r²SCAN predicts that a Zn atom (bonded to 4 O; 2.37 Å from the defect) at an O vacancy (charge 0; the missing O was bonded to 1 Ga and 3 Zn; nearest metals Ga at 1.4 Å, Zn at 2.0 Å, Zn at 2.4 Å, Zn at 2.5 Å and Ga at 3.4 Å) in amorphous gallium zinc oxide with an atomic Ga:Zn ratio of 1:2 (remark: such values missed their lab check; a learned potential made the glass; includes a lasting rearrangement of the glass) has a C_Q (e²qQ/h) of ⁶⁷Zn of 24.0 MHz and an electric field gradient asymmetry parameter of 0.58.

LAK on r²SCAN geometries gives a Zn atom (bonded to 4 O; 2.95 Å from the defect) at an O vacancy (charge +2; the missing O was bonded to 2 Ga and 1 Zn; nearest metals Zn at 2.5 Å, Ga at 2.9 Å, Ga at 2.9 Å, Zn at 2.9 Å and Ga at 3.1 Å) in amorphous gallium zinc oxide with an atomic Ga:Zn ratio of 1:1 (remark: such values missed their lab check; a learned potential made the glass; includes a lasting rearrangement of the glass; the sign means little, as η is near 1) a C_Q (e²qQ/h) of ⁶⁷Zn of 24.4 MHz.

HSE06 on r²SCAN geometries gives a Zn atom (bonded to 5 O; to 6 O without the defect; 3.55 Å from the defect) at interstitial H (charge +1; as a hydroxyl; nearest metals Ga at 2.4 Å, Ga at 2.5 Å, Zn at 2.5 Å, Ga at 2.6 Å and Ga at 3.4 Å) in amorphous gallium zinc oxide with an atomic Ga:Zn ratio of 2:1 (remark: such values missed their lab check; a learned potential made the glass; includes a lasting rearrangement of the glass) a C_Q (e²qQ/h) of ⁶⁷Zn of -21.4 MHz.

LAK on r²SCAN geometries predicts that a Zn atom (bonded to 4 O; 3.86 Å from the defect) at an O vacancy (charge 0; the missing O was bonded to 1 Ga and 2 Zn; nearest metals Ga at 1.5 Å, Zn at 1.5 Å, Zn at 2.2 Å, Zn at 3.2 Å and Zn at 3.6 Å) in amorphous Ga-Zn oxide (Ga:Zn = 1:5) (remark: such values missed their lab check; a learned potential made the glass) has a C_Q (e²qQ/h) of ⁶⁷Zn of -21.1 MHz.

r²SCAN predicts that a Zn atom (bonded to 5 O; 3.37 Å from the defect) at interstitial H (charge -1; as H on metal; nearest metals Zn at 1.6 Å, Zn at 1.7 Å, Zn at 2.0 Å, Zn at 2.6 Å and Zn at 3.4 Å) in amorphous In-Zn oxide (In:Zn = 1:3) (remark: such values missed their lab check; a learned potential made the glass; usually not the lowest form at this charge) has a C_Q (e²qQ/h) of ⁶⁷Zn of 15.8 MHz and an electric field gradient asymmetry parameter of 0.06.

LAK on r²SCAN geometries gives a Zn atom (bonded to 5 O; to 4 O without the defect; 2.64 Å from the defect) at interstitial H (charge -1; as a hydroxyl; nearest metals Zn at 2.4 Å, In at 2.5 Å, Zn at 2.6 Å, In at 2.8 Å and In at 3.1 Å) in amorphous indium zinc oxide with an atomic In:Zn ratio of 2:1 (remark: such values missed their lab check; a learned potential made the glass; metals trap two of the electrons, and in HSE06 such forms are almost never as stable as charge +1; includes a lasting rearrangement of the glass) a C_Q (e²qQ/h) of ⁶⁷Zn of 22.7 MHz.

HSE06 on r²SCAN geometries predicts that a Zn atom (bonded to 4 O; 2.65 Å from the defect) at interstitial H (charge -1; as a hydroxyl; nearest metals Zn at 2.2 Å, Zn at 2.4 Å, Zn at 2.5 Å, Zn at 2.5 Å and Zn at 2.6 Å) in amorphous indium zinc oxide with an atomic In:Zn ratio of 1:2 (remark: such values missed their lab check; a learned potential made the glass; it may ionize in a larger cell; metals trap two of the electrons, and in HSE06 such forms are almost never as stable as charge +1; includes a lasting rearrangement of the glass) has a C_Q (e²qQ/h) of ⁶⁷Zn of -15.1 MHz.

HSE06 on r²SCAN geometries predicts that a Zn atom (bonded to 5 O; 3.81 Å from the defect) at an O vacancy holding one H (charge +1; as H on metal; the missing O was bonded to 1 In, 1 Ga and 1 Zn; nearest metals Zn at 1.9 Å, In at 2.2 Å, In at 3.0 Å, Zn at 3.1 Å and Zn at 3.1 Å) in amorphous In-Ga-Zn-O (In:Ga:Zn = 2:1:3) (remark: such values missed their lab check; a learned potential made the glass; includes a lasting rearrangement of the glass) has a C_Q (e²qQ/h) of ⁶⁷Zn of -11.6 MHz.

HSE06 on r²SCAN geometries predicts that a Zn atom (bonded to 3 O; to 4 O without the defect; 1.82 Å from the defect) at an O vacancy holding one H (charge -1; as H on metal; the missing O was bonded to 2 In and 1 Zn; nearest metals In at 1.7 Å, Zn at 1.8 Å, In at 2.6 Å, Zn at 2.8 Å and In at 3.0 Å) in amorphous indium zinc oxide with an atomic In:Zn ratio of 1:5 (remark: such values missed their lab check; a learned potential made the glass; it may ionize in a larger cell; metals trap two of the electrons, and in HSE06 such forms are almost never as stable as charge +1) has a C_Q (e²qQ/h) of ⁶⁷Zn of -13.1 MHz.

r²SCAN with semicore states gives a Zn atom (bonded to 4 O at 1.93 to 2.00 Å) in amorphous In-Ga-Zn oxide (In:Ga:Zn = 1:3:6) (defect-free, quenched sample 5) (remark: such values missed their lab check; a learned potential made the glass) a C_Q (e²qQ/h) of ⁶⁷Zn of 20.0 MHz.

r²SCAN predicts that a Zn atom (bonded to 5 O; 3.61 Å from the defect) at an O vacancy holding one H (charge -1; as H on metal; the missing O was bonded to 1 In, 1 Ga and 1 Zn; nearest metals Zn at 1.7 Å, In at 1.9 Å, Ga at 2.3 Å, Ga at 2.6 Å and Ga at 3.1 Å) in amorphous form of InGaZnO4 (remark: such values missed their lab check; a learned potential made the glass; it may ionize in a larger cell; metals trap two of the electrons, and in HSE06 such forms are almost never as stable as charge +1) has a C_Q (e²qQ/h) of ⁶⁷Zn of -15.1 MHz and an electric field gradient asymmetry parameter of 0.79.